Q: What does DFT (r2SCAN) give for the La-Y-Ti compound La$_2$YTi (space group Pmmm) (in the unit cell of La$_2$YSc)?
A: The density of states within about 0.2 eV of the Fermi level is 1.375 states/eV per atom, the Drude plasma energy (mean over directions) is 3.063 eV and the resistivity times mean free path, ρλ (mean over directions) is 18.11 10⁻¹⁶ Ω m².

Q: What does DFT (r2SCAN) give for the tantalum carbide Ta$_3$C$_2$ (space group R-3m)?
A: The formation energy is -0.75 eV/atom.

Task: estimate the HISS+SOC result for NaAlHf2O6 (space group R3).
Answer: mean electron effective mass 1.46 m_e

Q: What does DFT (r2SCAN) give for ordered BaS$_{0.5}$Se$_{0.5}$ (space group P4/mmm) (in the unit cell of Sr$_2$SSe)?
A: The lowest optical phonon at the zone centre (negative if imaginary) is 41.80 cm⁻¹, the mean electronic relative permittivity is 5.106, the long-wavelength refractive index (mean over directions) is 2.260 and the birefringence (extraordinary less ordinary index) is -0.003.

Q: What does B3PW91 give for the magnesium lead mercury sulfide Mg$_3$Pb$_2$HgS$_6$ (space group P3m1) (in the unit cell of Mg$_3$Cd$_2$HgS$_6$)?
A: The calculated smallest direct gap is 2.435 eV.

Task: estimate the v2-sregTM result for the molybdenum tin oxide Mo$_6$Sn$_2$O (space group P-3m1).
Answer: density of states within about 0.2 eV of the Fermi level 0.646 states/eV per atom

Q: What does DFT (r2SCAN) give for Mo2Ru4AgAl (space group R-3m) (on the lattice of Mo2Ru4CuAl)?
A: The phonon-limited resistivity at 300 K is 48.0 μΩ cm.

Task: estimate the DFT-LDA result for the Pt-Au-Zn compound Pt$_3$AuZn$_4$ (space group P4/mmm).
Answer: formation energy -0.49 eV/atom

Task: estimate the DFT (PBEsol) result for BaSrSn2S4 (space group P2/m).
Answer: volume 26.8 Å³/atom

Task: estimate the DFT (PBEsol) result for B4AsP3 (space group P-43m) (remark: doubtful).
Answer: mean electronic relative permittivity 9.526, mean lattice thermal conductivity at 300 K 331.5 W/(m K), mean lattice thermal conductivity at 300 K with a single isotope of each element 352.7 W/(m K) and long-wavelength refractive index (mean over directions) 3.087

Task: estimate the SevenNet-l3i5 (machine-learned potential) result for the Y-Zr-In-Ga compound YZrInGa (space group P4mm) (remark: without LO-TO splitting).
Answer: highest zone-center phonon frequency 166 cm-1

Task: estimate the HISS result for MgGa2GeN4 (space group Pmm2).
Answer: bulk modulus 189 GPa

Q: What does DFT-LDA give for the lanthanum copper antimonide LaCuSb (space group I4$_1$md)?
A: The density of states within about 0.2 eV of the Fermi level is 0.730 states/eV per atom.

Task: estimate the optB86b-vdW result for the Y-Pd-Al compound YPd$_2$Al (space group P6$_3$/mmc) (at a pressure of 3 GPa).
Answer: volume 18.1 Å³/atom

Q: What does DFT (PBEsol) give for Ga3AlPBi2As (space group Pmm2)?
A: The shear modulus (Hill average) is 29.06 GPa, the Young's modulus (Hill average) is 74.21 GPa, the highest zone-centre vibration of the computed cell is 373.1 cm⁻¹, the energy of mixing from Ga3AlPAs3 and Ga3AlPBi3 in the Pmm2 structure is 53.14 meV/atom, the Poisson's ratio (Hill average) is 0.277 and the longitudinal speed of sound in a polycrystal is 3.953 km/s.

Q: What does MACE-MPA-0+D3(BJ) (machine-learned potential) give for In$_2$Al$_5$As$_6$Sb (space group R3m) (biaxially strained by -2.25% in the (0001) plane, cell otherwise fixed)?
A: The lowest optical phonon at the zone centre (negative if imaginary) is 25.92 cm⁻¹.

Task: estimate the PET-OMat-S (machine-learned potential) result for Pb$_7$SSe$_5$Te (space group R3m).
Answer: elastic constant C44 34.77 GPa, Poisson's ratio (Hill average) 0.279, longitudinal speed of sound in a polycrystal 3.016 km/s, transverse speed of sound in a polycrystal 1.670 km/s and elastic Debye temperature 177.7 K

Q: What does hybrid DFT (HSE06) give for V4NiGa (space group Cmmm) (on the lattice of V4AuGa)?
A: The calculated band gap is 0.00 eV.

Q: What does DFT-LDA give for Al$_8$PAs$_5$Sb$_2$ (space group R3m)?
A: The mean electron effective mass is 0.37 m_e.

Q: What does DFT (PBEsol) give for the lanthanum gallium telluride La$_2$GaTe (space group R-3m)?
A: The density of states within about 0.2 eV of the Fermi level is 0.679 states/eV per atom, the mean Fermi velocity is 3.377 10⁵ m/s, the shear modulus (Hill average) is 21.67 GPa, the Young's modulus (Hill average) is 57.47 GPa, the elastic constant C11 is 81.52 GPa and the elastic constant C12 is 30.83 GPa.

Q: What does DFT (PBEsol) give for KH$_3$N$_3$C$_3$O$_3$Cl (space group R3m) (remark: doubtful: it relaxed to a cell whose proportions differ from the given one's by over 8%; without LO-TO splitting)?
A: The highest zone-center phonon frequency is 3134 cm-1.

Task: estimate the r2SCAN+D3(BJ) result for Zr$_2$PbGeS$_6$Se$_2$ (space group Cm) (at a pressure of 3 GPa).
Answer: lowest optical phonon at the zone centre (negative if imaginary) 39.10 cm⁻¹

Task: estimate the DFT (PBEsol) result for the rubidium yttrium scandium selenide Rb$_2$YScSe$_4$ (space group P2/m).
Answer: transverse speed of sound in a polycrystal 2.346 km/s and elastic Debye temperature 254.8 K

Q: What does r2SCAN+D3(BJ)-ATM give for SOBr2 (space group P21/m)?
A: The lowest optical phonon at the zone centre (negative if imaginary) is 29.23 cm⁻¹, the mean electronic relative permittivity is 3.643 and the long-wavelength refractive index (mean over directions) is 1.909.

Q: What does vdW-DF2 give for KAgH$_2$F$_4$ (space group I422)?
A: The formation energy is -2.01 eV/atom.

Task: estimate the DFT (r2SCAN) result for Mg4InGaSb2N8 (space group Pm) (remark: without LO-TO splitting).
Answer: highest zone-center phonon frequency 726 cm-1

Task: estimate the PET-MAD-S 1.6+D3(BJ) (machine-learned potential) result for Bi$_2$Se$_2$ICl (space group Cm).
Answer: formation energy -0.70 eV/atom

Task: estimate the MACE-MPA-0 (machine-learned potential) result for CsRbH$_2$Se$_2$ (space group Pm) (remark: doubtful: it relaxed to a cell whose proportions differ from the given one's by over 8%; without LO-TO splitting).
Answer: highest zone-center phonon frequency 2278 cm-1

Q: What does GFN1-xTB (tight binding) give for TiZr$_2$S$_2$Se$_4$ (space group C2/m) (biaxially strained by +2.25% in the (010) plane, cell otherwise fixed) (remark: doubtful: it relaxed to a cell whose proportions differ from the given one's by over 8%)?
A: The density of states within about 0.2 eV of the Fermi level is 1.123 states/eV per atom and the mean in-plane stress, positive in tension is 1.857 GPa.

Task: estimate the DFT (PBEsol) result for Sc2Co3Ir (space group R-3m).
Answer: density of states within about 0.4 eV of the Fermi level 1.225 states/eV per atom and highest zone-centre vibration of the computed cell 318.3 cm⁻¹

Task: estimate the DFT (PBEsol) result for the yttrium gallium selenide YGaSe$_2$ (space group Pm).
Answer: mean distance from the Y site to its 9 nearest neighbours 2.969 Å

Q: What does hybrid DFT (HSE06) give for InMoO4F (space group C2/m) (+3% uniaxial strain along [001], other dimensions held)?
A: The calculated band gap is 5.44 eV.